scalar-relativistic ωB97M-V gives a two-atom system of uncharged Ni and Hf in free space (lowest state found, E(AB) − E(A) − E(B)) (remark: not checked against measurements; lacks spin-orbit coupling, which matters here) a pair interaction energy at an interatomic distance of 1 Å of 130.3 eV, a pair interaction energy at an interatomic distance of 1.1 Å of 77.38 eV, a pair interaction energy at an interatomic distance of 1.2 Å of 45.68 eV, a pair interaction energy at an interatomic distance of 1.3 Å of 26.60 eV, a pair interaction energy at an interatomic distance of 1.4 Å of 15.07 eV and a pair interaction energy at an interatomic distance of 1.5 Å of 8.180 eV.
scalar-relativistic Hartree-Fock predicts that an isolated pair of neutral Zn and Pd atoms (lowest electronic state found, relative to the separate atoms) (remark: not checked against measurements) has a pair interaction energy at an interatomic distance of 0.7 Å of 616.3 eV, a pair interaction energy at an interatomic distance of 0.8 Å of 371.1 eV, a pair interaction energy at an interatomic distance of 0.9 Å of 232.8 eV, a pair interaction energy at an interatomic distance of 1 Å of 148.3 eV, a pair interaction energy at an interatomic distance of 1.1 Å of 95.76 eV and a pair interaction energy at an interatomic distance of 1.2 Å of 61.80 eV.
scalar-relativistic LDA predicts that a two-atom system of uncharged K and Sc in free space (lowest state found, E(AB) − E(A) − E(B)) (remark: not checked against measurements) has a pair interaction energy at an interatomic distance of 1.8 Å of 3.947 eV, a pair interaction energy at an interatomic distance of 2 Å of 1.661 eV, a pair interaction energy at an interatomic distance of 2.2 Å of 0.601 eV, a pair interaction energy at an interatomic distance of 2.4 Å of 0.053 eV, a pair interaction energy at an interatomic distance of 2.6 Å of -0.274 eV and a pair interaction energy at an interatomic distance of 2.8 Å of -0.467 eV.
scalar-relativistic CCSD(T) gives an isolated pair of neutral C and Ag atoms (lowest electronic state found, relative to the separate atoms) (remark: not checked against measurements) a pair interaction energy at an interatomic distance of 1.6 Å of 0.092 eV and a pair interaction energy at an interatomic distance of 1.8 Å of -1.234 eV.
scalar-relativistic LDA predicts that a two-atom system of uncharged O and Mn in free space (lowest state found, E(AB) − E(A) − E(B)) (remark: not checked against measurements) has a pair interaction energy at an interatomic distance of 0.125 Å of 9814.2 eV, a pair interaction energy at an interatomic distance of 0.15 Å of 7130.3 eV, a pair interaction energy at an interatomic distance of 0.2 Å of 4067.5 eV, a pair interaction energy at an interatomic distance of 0.25 Å of 2510.4 eV, a pair interaction energy at an interatomic distance of 0.3 Å of 1657.5 eV and a pair interaction energy at an interatomic distance of 0.35 Å of 1154.1 eV.
scalar-relativistic PBE0 gives a two-atom system of uncharged Co and La in free space (lowest state found, E(AB) − E(A) − E(B)) (remark: not checked against measurements) a pair interaction energy at an interatomic distance of 0.3 Å of 9200.7 eV, a pair interaction energy at an interatomic distance of 0.35 Å of 6165.4 eV, a pair interaction energy at an interatomic distance of 0.4 Å of 4314.6 eV, a pair interaction energy at an interatomic distance of 0.45 Å of 3036.8 eV, a pair interaction energy at an interatomic distance of 0.5 Å of 2160.0 eV and a pair interaction energy at an interatomic distance of 0.6 Å of 1171.2 eV.
scalar-relativistic Hartree-Fock gives an isolated pair of neutral B and Mg atoms (lowest electronic state found, relative to the separate atoms) (remark: not checked against measurements) a pair interaction energy at an interatomic distance of 2.2 Å of -0.342 eV.
scalar-relativistic r2SCAN gives a two-atom system of uncharged Al and Hg in free space (lowest state found, E(AB) − E(A) − E(B)) (remark: not checked against measurements) a pair interaction energy at an interatomic distance of 1.2 Å of 54.20 eV, a pair interaction energy at an interatomic distance of 1.3 Å of 35.78 eV, a pair interaction energy at an interatomic distance of 1.4 Å of 23.71 eV, a pair interaction energy at an interatomic distance of 1.5 Å of 15.75 eV, a pair interaction energy at an interatomic distance of 1.6 Å of 10.41 eV and a pair interaction energy at an interatomic distance of 1.8 Å of 4.330 eV.